Computed values

When the W_Hf-Sn_Hf complex in monoclinic hafnium oxide (charge +1, spin 1/2, about C1 symmetry, nucleus: W with 7 O at 1.93 to 2.21 Å, part of the defect and with the most spin) is calculated with PBEsol on HSE06 geometries (remark: transition-metal guests' couplings missed their lab check; the orbital term is left out, and may be large; the isotropic part lacks core polarization), the axial hyperfine parameter b for ¹⁸³W (with A∥ = a + 2b) is 35.4 MHz.